DFT results

DFT-HSE06 predicts that Li substituting for Zn (next to 1 S and 3 Se) in Cd2Zn3SSe4 (C2) (1 in 9) (remark: doubtful: the k-mesh, or the interpolation on it, may be too coarse) has a theoretical largest spacing between adjacent energy levels near the Fermi level of 2.188 eV.